DFT results

## AlMo3 (Pm-3n), unsupported Ø 0.56 nm nanowire with [100] axial orientation, made, 8 atoms per repeat, as Al2Mo6
PBEsol on rescaled r²SCAN geometries results
remark: this method missed its lab check on elements' work functions
work function: 4.07 eV

## initially bare Rh(111), after adsorbing 5.4 Cl per nm², 0.75 nm² cell
r²SCAN+rVV10 results
remark: r2SCAN+rVV10's magnetism here may be an artefact; this method missed its lab check on level shifts
work function: 5.19 eV
ΔWF vs. unmodified surface: -0.05 eV

## an adlayer of CH3 on Al/Cu-terminated θ-CuAl2(101), 1.41 nm² cell
rev-vdW-DF2 results
eΦ at an adsorbate coverage of 5.7 per nm²: 4.35 eV
average net Bader charge on each adsorbate at 5.7 nm^-2: -0.68 e
eΦ at an adsorbate coverage of 7.1 per nm²: 4.43 eV
average net Bader charge on each adsorbate at 7.1 nm^-2: -0.67 e

## initially clean Ir(111) after adsorption of 11.8 H atoms per nm², 0.76 nm² cell
r²SCAN+rVV10 results
remark: this method missed its lab check on level shifts
work function: 5.56 eV
ΔWF vs. unmodified surface: -0.09 eV

## Co (Fm-3m), free-standing 2.94 nm thick (100) film, 17 atomic layers
r²SCAN on rescaled PBEsol geometries results
remark: this method missed its lab check on elements' work functions
work function: 4.35 eV

## initially bare cubic TaN(100), after adsorbing 10.4 H per nm², 0.77 nm² cell
rev-vdW-DF2//r²SCAN+rVV10 results
remark: a rebuilt layer, which a real surface needn't reach; the slab may be too thin; the starting surface has a lower form
work function: 4.02 eV
ΔWF vs. unmodified surface: 0.51 eV

## initially clean W(100) after adsorption of 1.3 F atoms per nm², 0.80 nm² cell
r²SCAN+rVV10 results
remark: r2SCAN+rVV10's magnetism here may be an artefact; this method missed its lab check on level shifts
work function: 4.60 eV
ΔWF vs. unmodified surface: 0.17 eV

## overlayer of CH3 on Al-terminated Ni2Al3(10-11), 1.21 nm² cell
rev-vdW-DF2 results
eΦ at an adsorbate coverage of 0.8 per nm²: 3.98 eV
average net Bader charge on each adsorbate at 0.8 nm^-2: -0.74 e
eΦ at an adsorbate coverage of 4.1 per nm²: 4.43 eV
average net Bader charge on each adsorbate at 4.1 nm^-2: -0.73 e
eΦ at an adsorbate coverage of 5.8 per nm²: 4.63 eV
average net Bader charge on each adsorbate at 5.8 nm^-2: -0.71 e

## vanadium disilicide (P6_222), unsupported 1.13-nm-thick nanosheet with (10-10) faces, made, 17 atomic layers, both faces Si-terminated and cut 0.64 Å above the next Si layer
PBEsol on rescaled r²SCAN geometries results
remark: this method missed its lab check on elements' work functions
work function: 4.40 eV

## AlOs (Pm-3m), unsupported Ø 0.45 nm nanowire with [110] axial orientation, made, 5 atoms per repeat, as Al3Os2
PBEsol on rescaled r²SCAN geometries results
remark: this method missed its lab check on elements' work functions; partly reconstructed from the ideal cut
work function: 4.14 eV

## iridium monosilicide (Pnma), unsupported Ø 0.81 nm nanowire with [100] axial orientation, made, 20 atoms per repeat, as Ir10Si10
RPBE on rescaled r²SCAN geometries results
remark: this method missed its lab check on elements' work functions; partly reconstructed from the ideal cut; counted from a Fermi level inside its gap
work function: 4.70 eV

## titanium nitride (Fm-3m), unsupported 1.06-nm-thick nanosheet with (100) faces, made, 5 atomic layers, with 5.6 N atoms/nm² adsorbed in an ordered layer on the top face
RPBE on rescaled r²SCAN geometries results
remark: this method missed its lab check on elements' work functions
electron work function W, mean of the top and bottom sides: 3.57 eV